First-principles data

r2SCAN+rVV10 run on Ir(111) surface with a 1/4 ML (2×2) oxygen overlayer in fcc hollow sites, surface Ir atom (bonded to H and 9 Ir, and to Si of the adsorbate; 1.1 Å below the adsorbate-free surface's top heavy atom) beside reacted SiH2 (split into SiH (on Ir and O) and H (on Ir)), adsorbed at a surface density of 0.98 × 10¹⁴ per cm² (remark: other products may be lower) finished: bond length Ir-H = 1.61 Å, shortest bond length Ir-Ir = 2.71 Å, longest bond length Ir-Ir = 2.79 Å, bond length Ir-Si (to the adsorbate) = 2.42 Å